r2SCAN with HSE06's shift run on amorphous Al78Si22 oxide (remark: a learned potential made the glass) finished: computed band gap energy by the Tauc method = 5.91 eV, n (λ = 633 nm) = 1.642
r2SCAN+rVV10 run on melt-quenched amorphous ZrAlNbSiOx (Zr:Al:Nb:Si = 54:21:16:9) (remark: a learned potential made the glass) finished: dens. = 4.728 g/cm^3, modulus of elasticity in tension = 124 GPa, average cation coordination number = 5.79, average nearest-neighbor bond length = 2.023 Å, formation energy per atom (E_form) = -3.36 eV atom⁻¹
r2SCAN meta-GGA run on amorphous Zr33Ti30Hf23Al14 oxide (remark: a learned potential made the glass) finished: static relative permittivity = 20.2
r2SCAN meta-GGA run on melt-quenched amorphous SiMgOx (Si:Mg = 75:25) (remark: a learned potential made the glass) finished: static relative permittivity = 5.34
r2SCAN with HSE06's shift run on melt-quenched amorphous titanium zirconium oxide (Zr/(Ti+Zr) = 0.46) (remark: a learned potential made the glass) finished: computed band gap energy by the Tauc method = 4.23 eV, n (λ = 633 nm) = 2.321
r2SCAN meta-GGA run on melt-quenched amorphous AlZnSiOx (Al:Zn:Si = 62:20:18) (remark: a learned potential made the glass) finished: static relative permittivity = 8.00
r2SCAN with HSE06's shift run on melt-quenched amorphous AlZrLaOx (Al:Zr:La = 48:35:17) (remark: a learned potential made the glass) finished: computed band gap energy by the Tauc method = 5.43 eV, n (λ = 633 nm) = 1.954
r2SCAN+rVV10 run on melt-quenched amorphous TaLaTiOx (Ta:La:Ti = 53:38:9) (remark: a learned potential made the glass) finished: dens. = 7.043 g/cm^3, modulus of elasticity in tension = 87.2 GPa, average cation coordination number = 6.37, average nearest-neighbor bond length = 2.210 Å, formation energy per atom (E_form) = -3.37 eV atom⁻¹